First-principles data

compound & space group & method & formation energy per atom [eV/atom] \\
\hline
BaBi2O(BO3)2 & P63/m & r²SCAN+rVV10 & -2.26 \\
triclinic CaUO$_2$(SeO$_3$)$_2$ & P$\bar{1}$, triclinic & HSE06+D3 & -2.12 \\
Sc4In2O9 & P-3c1 & HSE06 & -2.99 \\
matlockite-type BaClF & - & rev-vdW-DF2 & -3.49 \\